DFT results

## orthorhombic Tb3NiSi2 (102) surface (Pnma, #62)
r²SCAN results
surface energy: 1.29 J/m2

## Ti3VMo (P21/m)
r²SCAN results
shear modulus: 52 GPa
Young's modulus: 138 GPa

## orthorhombic IrZnIn (Pmmm, #47)
r²SCAN results
shear modulus: 59 GPa
Young's modulus: 155 GPa

## orthorhombic Sr2CaAlO4F (Ima2, #46)
DD-r2SCANH with spin-orbit coupling results
excess of the least direct gap over the band gap by DD-r2SCANH: 0.42 eV